Simulation summary

Task: estimate the GGA-PBEsol result for the neutral phosphorus vacancy (site 5 of 7) in Ga<sub>7</sub>AlP<sub>7</sub>As (Cm) (calculated in a cell of 32 atoms) (remark: doubtful).
Answer: net spin magnetisation per cell 0.106 μ_B and largest local spin magnetic moment μ<sub>spin</sub> 0.016 μ_B

Q: What does TM give for the neutral tellurium vacancy (next to 2 V and 1 Zr) in a sheet of Zr<sub>2</sub>VTe<sub>6</sub> (calculated in a cell of 27 atoms) (remark: doubtful)?
A: The net spin magnetisation per cell is 5.92 μ_B.

Q: What does GGA-PBEsol give for the neutral strontium vacancy (8-fold site) in Sr<sub>2</sub>As (I4/mmm) (calculated in a cell of 30 atoms) (remark: doubtful)?
A: The net spin magnetisation per cell is 0.177 μ_B and the largest local spin magnetic moment μ<sub>spin</sub> is 0.007 μ_B.

Q: What does mBEEF give for a neutral N vacancy (site 3 of 4) in Sn3Si3N8 (C2) (28-atom cell)?
A: The net spin magnetisation per cell is 0.999 μ_B and the largest local spin magnetic moment μ<sub>spin</sub> is 0.174 μ_B.

Task: estimate the GGA-PBEsol result for a substitutional phosphorus impurity at the sulfur site (site 1 of 2) in Ag<sub>2</sub>Ga<sub>2</sub>S<sub>3</sub>Te (C2) (site fraction 1/12) (remark: doubtful).
Answer: net spin magnetisation per cell 0.325 μ_B and largest local spin magnetic moment μ<sub>spin</sub> 0.075 μ_B

Q: What does N12 give for the neutral arsenic vacancy (next to 2 Ga and 2 In) in In<sub>3</sub>Ga<sub>3</sub>P<sub>4</sub>As<sub>2</sub> (Pmm2) (calculated in a cell of 24 atoms) (remark: doubtful)?
A: The net spin magnetisation per cell is 0.468 μ_B and the largest local spin magnetic moment μ<sub>spin</sub> is 0.047 μ_B.

Task: estimate the WC result for a substitutional tantalum impurity at the molybdenum site in Rb<sub>3</sub>NaMo<sub>2</sub>O<sub>8</sub> (P-3m1) (site fraction 1/6).
Answer: net spin magnetisation per cell 1 μ_B and largest local spin magnetic moment μ<sub>spin</sub> 0.385 μ_B

Task: estimate the r²SCAN result for a substitutional manganese impurity at the scandium site in Sc<sub>6</sub>MoO<sub>12</sub> (R-3) (site fraction 1/18).
Answer: net spin magnetisation per cell 4 μ_B and largest local spin magnetic moment μ<sub>spin</sub> 3.393 μ_B

Q: What does r²SCAN+D3(BJ) give for a substitutional phosphorus impurity at the sulfur site in SnS<sub>2</sub> (C2/m) (site fraction 1/24)?
A: The net spin magnetisation per cell is 1 μ_B and the largest local spin magnetic moment μ<sub>spin</sub> is 0.551 μ_B.

Task: estimate the r²SCAN+D3(BJ)-ATM result for the neutral indium vacancy (site 3 of 8) in In<sub>8</sub>Te<sub>3</sub>Se<sub>4</sub>S (P3m1) (calculated in a cell of 48 atoms) (remark: doubtful: the moment doesn't fit the electron count, so bands are partly filled on this k-mesh).
Answer: net spin magnetisation per cell 0.553 μ_B and largest local spin magnetic moment μ<sub>spin</sub> 0.056 μ_B

Task: estimate the r²SCAN+D3(BJ) result for a substitutional antimony impurity at the tellurium site in ordered GaTe<sub>0.5</sub>Se<sub>0.5</sub> (P-6m2) (site fraction 1/8) (remark: doubtful).
Answer: net spin magnetisation per cell 0.334 μ_B and largest local spin magnetic moment μ<sub>spin</sub> 0.025 μ_B

Q: What does HSE06 give for P substituting for Se in Mo2SSeTe2 (P1) (1 in 6) (remark: doubtful)?
A: The net spin magnetisation per cell is 0.250 μ_B and the largest local spin magnetic moment μ<sub>spin</sub> is 0.047 μ_B.

Q: What does AM05 give for the neutral tantalum vacancy in anatase-type TaNO (calculated in a cell of 30 atoms)?
A: The net spin magnetisation per cell is 3 μ_B and the largest local spin magnetic moment μ<sub>spin</sub> is 1.439 μ_B.

Q: What does LDA give for Bi substituting for Te (next to 6 Li and 3 Na) in NaLiTe (P-62m) (1 in 9) (remark: doubtful)?
A: The net spin magnetisation per cell is 0.375 μ_B and the largest local spin magnetic moment μ<sub>spin</sub> is 0.072 μ_B.

Q: What does r²SCAN give for a neutral titanium self-interstitial in KNaTiF<sub>6</sub> (P312) (calculated in a cell of 27 atoms)?
A: The net spin magnetisation per cell is 4 μ_B and the largest local spin magnetic moment μ<sub>spin</sub> is 0.852 μ_B.

Q: What does r²SCAN give for a substitutional zinc impurity at the copper site in Cs<sub>4</sub>Cu<sub>2</sub>SbBi (Amm2) (12.5% Zn-doped)?
A: The net spin magnetisation per cell is 1 μ_B and the largest local spin magnetic moment μ<sub>spin</sub> is 0.090 μ_B.

Q: What does mBEEF give for a neutral indium-on-arsenic antisite (site 3 of 6) in In<sub>6</sub>GaNAs<sub>6</sub> (Cm) (calculated in a cell of 42 atoms) (remark: doubtful)?
A: The net spin magnetisation per cell is 0.444 μ_B and the largest local spin magnetic moment μ<sub>spin</sub> is 0.064 μ_B.

Q: What does GGA-PBEsol give for a substitutional tantalum impurity at the gallium site in zinc-blende GaSb (F-43m) (6.25% Ta-doped)?
A: The net spin magnetisation per cell is 1.931 μ_B and the largest local spin magnetic moment μ<sub>spin</sub> is 1.013 μ_B.

Task: estimate the N12 result for the neutral oxygen vacancy in haydeeite (MgH<sub>6</sub>Cu<sub>3</sub>O<sub>6</sub>Cl<sub>2</sub>) (calculated in a cell of 36 atoms).
Answer: net spin magnetisation per cell 4 μ_B and largest local spin magnetic moment μ<sub>spin</sub> 0.579 μ_B

Q: What does WC give for the neutral strontium vacancy in Sr<sub>2</sub>LuNbO<sub>6</sub> double perovskite (calculated in a cell of 40 atoms)?
A: The net spin magnetisation per cell is 2 μ_B and the largest local spin magnetic moment μ<sub>spin</sub> is 0.188 μ_B.

Q: What does LDA give for a substitutional tellurium impurity at the bismuth site (site 2 of 2) in SrPdBi<sub>2</sub>O<sub>6</sub> (R3) (site fraction 1/8)?
A: The net spin magnetisation per cell is 0.998 μ_B and the largest local spin magnetic moment μ<sub>spin</sub> is 0.509 μ_B.

Q: What does vdW-DF give for a substitutional calcium impurity at the titanium site in rutile (TiO<sub>2</sub>) (site fraction 1/16) (remark: doubtful: the moment doesn't fit the electron count, so bands are partly filled on this k-mesh)?
A: The net spin magnetisation per cell is 0.886 μ_B and the largest local spin magnetic moment μ<sub>spin</sub> is 0.071 μ_B.

Task: estimate the GGA-PBEsol result for a substitutional zinc impurity at the indium site in Cu<sub>2</sub>InAlO<sub>4</sub> (Imm2) (site fraction 1/4).
Answer: net spin magnetisation per cell 1 μ_B and largest local spin magnetic moment μ<sub>spin</sub> 0.127 μ_B

Task: estimate the GGA-PBEsol result for an arsenic atom occupying a sulfur lattice site in Hg3SSeTe (No. 44) (1/5 substitution) (remark: doubtful).
Answer: net spin magnetisation per cell 0.468 μ_B and largest local spin magnetic moment μ<sub>spin</sub> 0.077 μ_B